1. rubidium lanthanum selenide RbLaSe2 in R-3m, (11-20) surface plane, 4.4 Å film: PBEsol surface formation energy 0.48 J/m²
2. CaZn3Al in I4mm, (100) surface, 8.3 Å film: r2SCAN+D3(BJ) surface formation energy 1.23 J/m²
3. alpha-ThCl4, (100) surface plane, 12.9 Å film: r2SCAN surface formation energy 0.16 J/m²
4. Cs2CeI6 in Fm-3m, (111) surface, 13.6 Å film: SevenNet-0 (machine-learned potential) surface formation energy 0.01 J/m²
5. GeSiO4 in P21/c, (001) surface plane, 7.0 Å film: PBEsol surface formation energy 1.84 J/m²
6. SrPt2GaAl intermetallic in I-4m2, (100) surface plane, 6.3 Å film: HSE06 (remark: doubtful: it includes the strain energy of another functional's geometry) surface formation energy 1.04 J/m²
7. In6GaSn2 intermetallic in C2/m, (001) surface plane, 10.1 Å film: r2SCAN surface formation energy 0.37 J/m²
8. Zn2MgS2Te in Imm2, (100) surface plane, 10.0 Å film: r2SCAN+D4 surface formation energy 0.45 J/m²
9. TaRh intermetallic in P2/m, (001) surface plane, 4.5 Å film: PET-MAD-S 1.6 (machine-learned potential) surface formation energy 2.20 J/m²
10. CrB-type GaLa, (100) surface plane, 6.7 Å film: HSE06 (remark: doubtful: it includes the strain energy of another functional's geometry) surface formation energy 1.11 J/m²
11. BaMgIn3 intermetallic in I-4m2, (100) surface plane, 9.5 Å film: r2SCAN surface formation energy 0.71 J/m²
12. Sc5NO5 in C2/m, (100) surface plane, 14.0 Å film: PBEsol surface formation energy 2.57 J/m²